First-principles data

r2SCAN ΔSCF gives a Zn atom (with a share of the trapped electrons; neighbours O at 1.97, 2.04 and 2.16 Å; nearest metal Ga at 2.49 Å; 1.88 Å from the defect) at an O vacancy (charge 0; the missing O was bonded to 1 In, 1 Ga and 2 Zn; nearest metals Ga at 1.6 Å, Zn at 1.9 Å, Zn at 2.5 Å, In at 2.5 Å and Ga at 3.5 Å) in amorphous InGaZnO$_{4}$ generated with a cooling rate of 3 K/ps (remark: not checked against measurements; a learned potential made the glass) a core-level Zn 2p binding-energy shift (relative to its element's mean in the defect-free film) of -0.41 eV.